Crystal & Symmetry & Theory & Remark & Result \\
\hline
Rb4NCl & C2/m & DFT-PBEsol & - & shortest N–neighbor distance in the first coordination shell 2.764 Å; distance from nitrogen to the furthest atom in its first coordination sphere 2.907 Å \\
ZnGeN2 & R3m & DFT-PBEsol & doubtful & shortest N–neighbor distance in the first coordination shell 1.780 Å \\
ZrNb$_{2}$MoN$_{4}$ & P2/m, #10 & DFT-PBEsol & - & shortest N–neighbor distance in the first coordination shell 2.169 Å; distance from nitrogen to the furthest atom in its first coordination sphere 2.271 Å \\